Calculated properties

At the MS2 level, a sheet of SrSbSe3 shows an ionization potential (IP) of 6.2 eV.
According to PBE+U, Ti₃MnO₈ (P6₃mc, no. 186) has a maximum atom-resolved spin moment of 3.137 μB.
According to MS2, antifluorite Na₂Se (Fm-3m, no. 225) (remark: doubtful: it includes the strain energy of another functional's geometry) has an E_f of -1.1 eV atom⁻¹. In experiments on it, the formation enthalpy is -337.7 kJ/mol, or -1.167 eV/atom (single crystal, 298.15 K, average of two measurements, solution calorimetry).
According to GGA-PBE, CdZnTe₂(11-20) surface (P3m1, no. 156) (d_slab = 9.0 Å) has a surface energy per unit area of 0.2 J m⁻².